According to r²SCAN, Re2BC (P-3m1, No. 164) has a density of 16.10 g/cm³, an energy above competing phases of 37 meV/atom, a cohesive energy of 7.41 eV/atom and a states at Fermi level of 0.25 per eV per atom.
At the r²SCAN level, SiC (Pbca, No. 61) shows a density-of-states mass of the electrons of 0.68 mₑ, a density-of-states mass of the holes of 0.97 mₑ, an electrons' least distance to the next band, among the states near their edge of 0.13 eV, an electron mass in the lightest direction of 0.35 mₑ, an electron mass in the heaviest direction of 0.64 mₑ and a distance from the electrons' edge to the other spin's of 0.00 eV. As measured, SiC (alpha, wurtzite, P63mc) has an electron mass of 0.6 m_e (300 K).
At the r²SCAN level, a (02-21)-oriented surface of intermetallic Sc2ZrRe3Os2 (R-3m, No. 166) shows a surface energy of 2.57 J/m².
At the r²SCAN level, a (001)-oriented surface of intermetallic Co3Ni2Pt4 (C2/m, No. 12) (slab: large) shows an adsorption energy of O by r2SCAN of 1.73 eV.
According to r²SCAN, a (11-20)-oriented surface of C49O (R3m, No. 160) has a work function of 5.26 eV.
According to HSE06+D3, cesium yttrium zinc telluride (CsYZn2Te4) (P-3m1, No. 164) has a volume of 32.3 Å³ per atom.
At the the study of a defect in HSE06 (with r²SCAN's lattice and size correction) level, a H interstitial defect in calcium lead oxide (Ca3PbO) (P63/mmc, No. 194) shows a formation energy of interstitial H⁺ at the valence-band top, from H2 gas, by HSE06 of 1.29 eV.
At the the study of doping limits (r²SCAN, against HSE06's band edges) level, Mg2Zn3TeS4 (P21, No. 4) shows a n-type doping limit below the conduction-band bottom of 0.47 eV and a p-type doping limit above the valence-band top of 0.19 eV.